DFT results

clean W(110), surface W atom (bonded to 10 W, and to Ti of the adsorbate; level with the adsorbate-free surface's top heavy atom; one of 2 alike) beside the adsorbed product of the step TiCl3* → TiCl2* + Cl* (earlier: TiCl4 dissociates at its bond to Cl), adsorbed at an areal density of 0.88/nm²
functional: r2SCAN ΔSCF on r2SCAN+rVV10 geometries
remark: its lab check passed, but had no case like this; the product may have lower forms
binding energy of the W 4f7/2 photoemission line (zero at the Fermi level, calibrated using one measured line): 30.84 eV
XPS chemical shift of W 4f7/2 from the substrate component: -0.55 eV
initial-state W 4f7/2 chemical shift referenced to the substrate signal: -0.49 eV
final-state term of ΔEB(W 4f7/2) relative to the substrate peak: -0.06 eV